near-interface N dangling-bond defect (N bonded to two Si) with additional H in Si2N2O/Si(001), a-Si2N2O side of interface 1, d = 4.6 Å by r²SCAN (remark: one site in one model; this method missed its lab check) => N-H bond length, charge state 0 1.022 angstrom, N-H stretch harmonic vibrational frequency in the 0 charge state 3432 cm⁻¹, anharmonically corrected N-H stretching frequency, q = 0 3288 cm⁻¹, N-D stretch frequency in the harmonic approximation, charge state 0 2507 cm⁻¹, anharmonically corrected N-D stretch wavenumber for charge state 0 2430 cm⁻¹